Computed values

Task: estimate the r2SCAN+rVV10 result for Sr2Ir2Zn in P-3m1.
Answer: ρ 6.92 g cm⁻³, formation energy ΔE_cp relative to the most competing phases 115 meV atom⁻¹, cohesive energy 4.37 eV atom⁻¹ and density of states at the Fermi level 0.67 per eV per atom

Experimentally, Ag2Te (P21/c) has a band gap of 0.02 eV.
Task: estimate the r2SCANh result for β-Ag2Te in P21/c.
Answer: theoretical energy band gap 0.16 eV

Task: estimate the HSE06 result for Rb4Co2W2N7 in #2.
Answer: theoretical energy band gap 1.71 eV

Q: What does r2SCAN give for Co2IrPt2 in I4/mmm?
A: The cell volume per atom is 13.4 Å³ per atom.

Task: estimate the r2SCAN+rVV10 result for TlPb7Te8 in #225.
Answer: compression modulus 44 GPa

Q: What does HSE06 give for WBSe3 in #164?
A: The theoretical energy band gap is 1.70 eV.

Task: estimate the r2SCAN result for the (111) surface of Cs2SrBr4 in Cmce.
Answer: surface energy per unit area 0.18 J/m²

Task: estimate the r2SCAN result for WCo6Pt in #38.
Answer: compression modulus 224 GPa

Task: estimate the r2SCAN result for Sc6Hf2WC8 in #8.
Answer: ρ 6.66 g cm⁻³, formation energy ΔE_cp relative to the most competing phases 54 meV atom⁻¹, cohesive energy 6.90 eV atom⁻¹ and density of states at the Fermi level 0.04 per eV per atom

Q: What does HSE06 give for LiY2SbO6 in #14?
A: The theoretical energy band gap is 6.14 eV.

Task: estimate the r2SCAN result for Zn4GaAlAs2Se4 in #25.
Answer: ρ 5.00 g cm⁻³, formation energy ΔE_cp relative to the most competing phases 24 meV atom⁻¹ and cohesive energy 3.07 eV atom⁻¹

Q: What does learned potential, on a structure that it relaxed and DFT didn't give for the (0001) surface of CsTi3W4Si14N28 in P-6 (slab: large)?
A: The ΔE_O* (MLFF energy and relaxation, not DFT-relaxed) is 1.58 eV.

Task: estimate the r2SCAN+U result for CuMg8Mn7O24 in #2 (remark: the magnetic order is undecided).
Answer: largest atom-resolved magnetic moment 2.63 Bohr magnetons, J_s 0.60 T and min(E_non-FM) − E_FM -5 meV per magnetic atom

Task: estimate the HSE06 result for RbIr4Al3Sb in #129.
Answer: theoretical energy band gap 0.00 eV

Q: What does r2SCAN+rVV10 give for the (101) surface of Mg4CdS5 in C2/m?
A: The surface energy per unit area is 0.60 J/m².

Q: What does r2SCAN give for the (1 0 1) TiV47Ga15BC16 surface in #1?
A: The surface energy per unit area is 2.28 J/m².